First-principles data

formula & space group & system & method & result \\
\hline
orthorhombic TaW$_2$MoP$_4$ & Pmm2 & +1% strain applied along the [100] axis & SevenNet-0 (machine-learned potential) & elastic strain energy 0.558 meV/atom; uniaxial normal stress (compression negative) 1.183 GPa \\
monoclinic In$_3$Ga$_2$AlN$_6$ & Cm & +1% strain applied along the [001] axis & SevenNet-0 (machine-learned potential) & atomic volume 13.7 A^3/atom \\